Computed values

[DFT-PBEsol] Cr3Si4As2 (C222): D(E) averaged from about 0.2 eV below to about 0.2 eV above EF = 0.619 states/eV per atom, degree of spin polarisation around EF = 38.17 %, largest local spin magnetic moment μ_spin = 0.922 Bohr magnetons
[DFT-PBEsol] Zr₄CdAlC₂ (P-6m2), under biaxial strain of -1.5% in the (0001) plane: D(E) averaged from about 0.2 eV below to about 0.2 eV above EF = 0.592 states/eV per atom
[DFT-PBEsol] LaAlGe (I41md) (remark: doubtful): D(E) averaged from about 0.2 eV below to about 0.2 eV above EF = 0.222 states/eV per atom
[DFT-PBE] gamma-TiAl (P4/mmm), +2% uniaxial strain parallel to [100]: D(E) averaged from about 0.2 eV below to about 0.2 eV above EF = 0.911 states/eV per atom, average electron speed at the Fermi level = 3.677 10⁵ m/s, strain energy = 3.297 meV atom⁻¹, uniaxial tensile stress (negative in compression) = 2.831 GPa
[DFT-PBEsol] Zr5Te2Se2 (C2/m), +2% biaxial strain in the (100) plane: D(E) averaged from about 0.2 eV below to about 0.2 eV above EF = 0.576 states/eV per atom
[DFT-PBEsol] Cu₂InAl₃ (Fmm2): D(E) averaged from about 0.2 eV below to about 0.2 eV above EF = 0.349 states/eV per atom
[optB88-vdW] ZrTiNb₂N₄ (R3m), under biaxial strain of -2% in the (0001) plane: D(E) averaged from about 0.2 eV below to about 0.2 eV above EF = 0.437 states/eV per atom
[DFT-PBEsol] TlAl2CAs (P4mm), on the lattice of TlAl2CP (remark: doubtful): D(E) averaged from about 0.2 eV below to about 0.2 eV above EF = 0.124 states/eV per atom